DFT (PBE) predicts that ordered Sc0.6In0.4N (Immm, #71) (remark: doubtful: it includes the strain energy of another functional's geometry) has a formation energy of -0.98 eV per atom.
r2SCAN meta-GGA gives a free-standing 2D crystal of BrCrO (in-plane strain: -1.5%, biaxial) an electron affinity of 4.58 eV.
SevenNet-0 (machine-learned potential) gives Sc2H3P3O9 (P63/m) (+1.2% biaxial strain in the (0001) plane) a lowest optical phonon at the zone centre (negative if imaginary) of 75.15 cm⁻¹.
WC gives AuPt3 (Pm-3m, #221) (constrained to the Ni3Au lattice) a lowest optical phonon at the zone centre (negative if imaginary) of 205.3 cm⁻¹.
LDA (VWN) predicts that Re (Fm-3m, #225) has a density of states within about 0.2 eV of the Fermi level of 0.868 states/eV per atom and a mean Fermi velocity of 7.390 10⁵ m/s.
PET-OMat-S (machine-learned potential) gives AgInSTe (P1, #1) a volume of 29.8 Å³ per atom.
PW91 gives AsCd2Cl (P3m1, #156) (under biaxial strain of -1.2% in the (0001) plane) an energy relative to the unstrained cell of 2.459 meV/atom and a mean in-plane stress, positive in tension of -0.937 GPa.
DFT (PBE) gives 4H-ZnS (P63mc) a calculated band gap of 2.04 eV. Experimentally, it has a band gap of 3.85 eV (4H).
SevenNet-0 (machine-learned potential) predicts that AlGaIn2O6 (P-6m2, #187) has a lowest optical phonon at the zone centre (negative if imaginary) of 82.70 cm⁻¹.
SevenNet-0 (machine-learned potential) gives MgZnNF (P-6m2) (-1% biaxial strain in the (0001) plane) a volume of 12.3 Å³ per atom.
DFT (PBE) predicts that As2FeMnO6 (Cm, #8) has a lattice constant a of 5.903 Å, a lattice constant b of 5.587 Å, a lattice constant c of 8.138 Å, a density of 4.431 g/cm³, a mean distance to the nearest neighbour of 1.872 Å and a β of the conventional cell of 95.15 °.
DFT (PBEsol) gives Ag2Cu3InSn2 (Pm, #6) (uniaxial strain ∥ [010]: +1%) a density of states within about 0.2 eV of the Fermi level of 0.311 states/eV per atom.